Computed values

crystal & space group & case & functional & remark & E$_f$ [eV/atom] \\
\hline
Fe$_4$CoSn$_2$ & R-3m, rhombohedral & - & BEEF-vdW & doubtful: it includes the strain energy of another functional's geometry & 0.09 \\
C$_3$H$_5$AuClN & P2$_1$/m, monoclinic & - & r2SCAN+D3(BJ) & - & -0.14 \\
La$_2$Pd$_2$O$_7$ & Fd-3m, cubic & - & WC & doubtful: it includes the strain energy of another functional's geometry & -1.88 \\
MnPtCoAl & F-43m & - & RPA@PBEsol & doubtful: it includes the strain energy of another functional's geometry & -0.61 \\
trigonal Ta2ReS2Se4 & P3m1, #156 & - & MS0 & doubtful: it includes the strain energy of another functional's geometry & -0.54 \\
Zn2MoO4 & C2/c & - & r²SCAN & - & -1.68 \\
Sc$_2$InTe & P6$_3$/mmc, hexagonal & - & HSE06 & - & -0.80 \\
C6H8B2O4 & P-1 & - & r2SCAN+rVV10 & doubtful: it includes the strain energy of another functional's geometry & -0.77 \\
Sc3HfAg4 & I4/mmm & I4/mmm order with 42% unlike pairs & HSE06 & doubtful: it includes the strain energy of another functional's geometry & -0.17 \\
Zr$_3$PtPdNiGa$_3$ & P-62m, hexagonal & - & PBEsol & - & -0.84 \\
SiGe11 & C222 & - & SevenNet-0 (machine-learned potential) & - & -0.01 \\
Nb$_3$Ru$_4$Pt & I4/mmm, tetragonal & - & r²SCAN & doubtful: it includes the strain energy of another functional's geometry & -0.27 \\